Simulation summary

## surface reaction Mo(N(CH₃)₂)4(a) → Mo(CH₃NCH₂)(N(CH₃)₂)3(a) + H(a) on Mo(110) with a preadsorbed CH₃ density of 5.7 nm⁻², surface cell area 1.75 nm²
harmonic transition-state theory on optB88-vdW//rev-vdW-DF2 results
remark: the same calculation in rev-vdW-DF2 missed its lab check on clean surfaces' barriers; any barrier to entering the layer is left out; may be too fast, as any rise to the separated fragments isn't counted
log10 of the reactive uptake coefficient at 300 °C, excluding site blocking by the layer: -5.4